formula & space group & system & theory & formation enthalpy [eV atom⁻¹] \\
\hline
Ag2Nb4O11 & Cm & - & DFT (r2SCAN) & -2.40 \\
ordered CsIn0.5Al0.5H3 & Fm-3m & - & DFT (r2SCAN) & -0.16 \\
NbRhSi & Pnma & - & DFT (PBEsol) & -0.93 \\
Fe2OF3 & P21 & - & r2SCAN+U & -2.29 \\
NaGe2N3 & Cm & - & DFT (r2SCAN) & -0.30 \\
ScNb3O6 & P6322 & - & DFT (r2SCAN) & -2.95 \\
CsBaF3 & R-3 & - & DFT (r2SCAN) & -3.57 \\
Sc2Ni2In & P4/mbm & - & DFT (r2SCAN) & -0.53 \\
Na(NH3)NH2 & Cm & - & DFT (r2SCAN) & -0.36 \\
Co3OF4 & Cmcm & - & r2SCAN+U & -2.00 \\
V6O5F2 & R-3m & - & r2SCAN+U+rVV10 & -2.31 \\
WMoB & Cmcm & - & DFT (r2SCAN) & -0.31 \\
Pt2CuIn & P4/mmm & - & DFT (r2SCAN) & -0.43 \\
CsH4BO4 & I-4 & - & DFT (PBE) & -1.50 \\
La4Ti3O9S3 & P4/nmm & - & r2SCANh & -3.32 \\
Y2Co3Ga & R-3m & no spin & DFT (r2SCAN) & -0.13 \\
Ta2Fe & Fddd & - & DFT (PBE) & -0.12 \\
TaFeCo2 & P4/mmm & - & DFT (r2SCAN) & -0.16 \\
Ba2In2O5 & Ima2 & - & DFT (PBE) & -2.05 \\
Ba2MgMoO6 & P-3m1 & - & DFT (r2SCAN) & -2.87 \\
TaMn2B4 & Immm & - & DFT (PBE) & -0.58 \\
brownmillerite-type Ca2MnAlO5 & - & - & DFT (r2SCAN) & -2.98 \\
MgV2O4 & Imma & - & r2SCAN+U & -2.63 \\
YPtSb (yttrium platinum antimonide) & P63mc & - & DFT (r2SCAN) & -1.25 \\
Gd(OH)2Cl & P21/m & - & DFT (PBE) & -2.07 \\
KWSbO6 & Ima2 & - & DFT (r2SCAN) & -2.07 \\
Na2Ti3O6 & C2/m & - & DFT (r2SCAN) & -2.90 \\
Cs2PdCl4 (cesium tetrachloropalladate(II)) & Immm & - & HSEsol & -1.53 \\
AlN2Cl3 & P63mc & - & r2SCAN+D4 & -1.15 \\
LiMnGe2O6 & Cmce & - & r2SCAN+U+rVV10 & -1.99 \\
CdInGaTe4 & I-4 & - & hybrid DFT (HSE06) & -0.49 \\
NaBiS2 (sodium bismuth sulfide) & C2/c & - & r2SCAN+rVV10 & -0.87 \\